DFT results

Within MS-PBEl, V5W3 in Cmmm is found to have a theoretical energy band gap of 0.00 eV.

K2OsO2BrCl3 in Fmm2 was studied in r2SCAN, where its theoretical energy band gap equals 2.07 eV.

AlAgZr in Amm2, No. 38 was studied in HSE12s, where its theoretical energy band gap equals 0.00 eV.

Within HSE03, InPd in P63/mmc is found to have a theoretical energy band gap of 0.00 eV. In experiments on InPd (B2, Pm-3m), the band gap is 0 eV (a metal, no gap).

Within HSE06, Cs2SeF4Cl2 in I4/m, No. 87 is found to have a theoretical energy band gap of 3.88 eV.

PdTi2Mg2 in I4/mmm, No. 139 was studied in WC, where its theoretical energy band gap equals 0.00 eV.

Within r2SCAN+D3(BJ), 1T-tantalum disulfide in P-3m1, No. 164 (+1.2% uniaxial strain along [11-20]) is found to have a theoretical energy band gap of 0.00 eV.

Within HSE06, Al5Ga2P7 in R3m, No. 160 is found to have a theoretical energy band gap of 2.12 eV.